Q: What does r2SCAN give for Ni₂Se in Cmcm?
A: The rms Fermi velocity is 3.16 10⁵ m/s, the ωp,a is 3.74 eV, the plasma frequency along the b axis is 1.65 eV and the plasma frequency along the c axis is 4.07 eV.

Task: estimate the r2SCAN result for CuAl2-type Ta2Ni in I4/mcm.
Answer: rms Fermi velocity 3.30 10⁵ m/s, ωp,a 3.66 eV, plasma frequency along the b axis 3.66 eV and plasma frequency along the c axis 4.40 eV

Task: estimate the r2SCAN result for Cu₂HfIn in Fm3̄m.
Answer: rms Fermi velocity 8.12 10⁵ m/s

Q: What does r2SCAN give for HfZrSb in P4/nmm?
A: The rms Fermi velocity is 5.04 10⁵ m/s, the ωp,a is 4.48 eV, the plasma frequency along the b axis is 4.48 eV and the plasma frequency along the c axis is 2.29 eV.

Task: estimate the r2SCAN result for Li4Ta3TeO12 in P1.
Answer: rms Fermi velocity 3.18 10⁵ m/s, ωp,a 1.79 eV, plasma frequency along the b axis 1.84 eV and plasma frequency along the c axis 1.80 eV

Task: estimate the r2SCAN result for MgNiAl3 in P4/mmm.
Answer: rms Fermi velocity 8.52 10⁵ m/s, ωp,a 7.90 eV, plasma frequency along the b axis 7.90 eV and plasma frequency along the c axis 3.99 eV

Q: What does r2SCAN give for pentaniobium trisilicide (Nb₅Si₃) in I4/mcm?
A: The rms Fermi velocity is 3.39 10⁵ m/s, the ωp,a is 3.07 eV, the plasma frequency along the b axis is 3.07 eV and the plasma frequency along the c axis is 2.84 eV.

Task: estimate the r2SCAN result for spinel CuRh₂S₄.
Answer: rms Fermi velocity 1.74 10⁵ m/s, ωp,a 1.88 eV, plasma frequency along the b axis 1.88 eV and plasma frequency along the c axis 1.88 eV